First-principles data

the nitrogen-on-oxygen substitutional defect in InGaZnO₄ (amorphous, low density, 5.53 g/cm³) (charge +1, as N bonded to an O, with O bonded to Zn at 2.04 Å, Zn at 2.06 Å, and N bonded to Ga at 1.91 Å, Zn at 1.93 Å, Zn at 2.01 Å) was studied in r2SCAN (remark: a learned potential made the glass), where its R_O-N equals 1.517 Å, its largest harmonic vibrational wavenumber with only the defect atoms free to move equals 783 1/cm, its q_Bader of that O equals -0.87 e and its q_Bader of that N equals -0.89 e.